Computed values

Calculations on an O dangling bond (backed by two Al) with added H near the interface of amorphous Al2O3 on monolayer WSe2 (1.3 Å into the amorphous Al2O3 from interface 1) with HSE06+D3(BJ) (remark: one site in one model; a lower structure may be missing; not checked against measurements) yield a binding energy relative to a free H atom, positive if bound, Fermi level at the valence-band top of 1L WSe₂ of 4.15 eV, an Eb relative to an isolated H atom (positive if bound), EF at midgap of monolayer WSe₂ of 3.27 eV and a H binding energy vs. the free atom, positive when bound, EF at the 1L-WSe₂ CBM of 2.40 eV.
Calculations on W_Ga-H complex near the a-SiO₂/a-InGaZnO₄ interface (0.3 Å into the a-InGaZnO₄ from interface 1) with HSE06 (remark: one site in one model; the passivant doesn't stay bonded at the defect; includes a wider rearrangement of the stack; not checked against measurements) yield an energy released on binding a free H atom, with the defect in charge state +1 both before and after of 2.23 eV.
With HSE06, we obtain for N on O's site with added H near the interface of amorphous Al2O3 on β-Ga2O3(-201) (interface 1, 3.3 Å deep in β-Ga₂O₃) (remark: one site in one model; the passivant doesn't stay bonded at the defect; not checked against measurements) an energy released on binding a free H atom, with the defect in charge state +3 both before and after of 3.97 eV and an energy released on binding a free H atom, with the defect in charge state +1 both before and after of 4.12 eV.
Calculations on a nitrogen dangling bond with three Ga neighbours plus an added H atom, near the interface of Si₃N₄ grown on the polar faces of GaN (in the GaN, 1.0 Å away from interface 2 with Si₃N₄, nitrogen face (0001̄)) with HSE06 (remark: one site in one model; a lower structure may be missing; not checked against measurements) yield an energy released on binding a free H atom, with the defect in charge state 0 both before and after of 4.85 eV, an energy gain upon attaching an isolated hydrogen atom with the electron chemical potential at the VBM of GaN of 4.85 eV, a binding energy with respect to free atomic hydrogen for a mid-gap Fermi level in GaN (positive means favourable) of 4.57 eV and a BE w.r.t. free H atom (positive = bound, EF at GaN CB edge) of 2.97 eV.
Calculations on an O vacancy plus H close to the interface between monoclinic-phase HfO₂(001) and amorphous SiO₂ (2.5 Å from interface 1 in m-HfO₂) with HISS (remark: one site in one model; includes a wider rearrangement of the stack; not checked against measurements) yield an energy released on binding a free H atom, with the defect in charge state -1 both before and after of 3.12 eV and a binding energy (positive if bound) relative to a free H atom (Fermi level at the CBM of monoclinic HfO2) of 2.89 eV.
Calculations on an O dangling bond (backed by one Si) with added H near the interface of SiO2 on Si(111) (model 2) (0.7 Å into the amorphous SiO2 from interface 2) with HISS (remark: one site in one model; a lower structure may be missing; the same calculation in HSE06 missed its lab check) yield an energy released on binding a free H atom, with the defect in charge state 0 both before and after of 4.90 eV, a BE relative to gas-phase atomic H (EF − EV = 0 in Si, positive = favorable binding) of 4.90 eV, an energy required to remove H as a free atom with EF at the center of the Si bandgap of 4.53 eV and a BE relative to gas-phase atomic H (EC − EF = 0 in Si, positive = favorable binding) of 3.83 eV.
With HISS, we obtain for oxygen-vacancy–hydrogen complex near the interface of an amorphous La₂O₃ film on amorphous SiO₂ (2.4 Å into the a-La₂O₃ from interface 1) (remark: one site in one model; a lower structure may be missing; the passivant doesn't stay bonded at the defect; an unsure charge correction; its depth differs with its charge; not checked against measurements) a hydrogen binding energy (positive when bound, relative to the free atom) for EF at the top of the valence band of amorphous La₂O₃ of 6.44 eV and a binding energy of H relative to a free H atom (positive if bound), Fermi level at midgap of amorphous La₂O₃ of 3.77 eV.
Calculations on N on C's site with added H near the interface of nitrided SiO2 on the polar faces of 4H-SiC (d = 6.4 Å into 4H-SiC, interface 1, 4H-SiC (0001) (Si face)/nitrided SiO₂) with HSE06 (remark: one site in one model; its depth differs with its charge; not checked against measurements) yield a binding energy with respect to free atomic hydrogen (positive when bound) for EF at the valence band edge of 4H-SiC of 1.23 eV.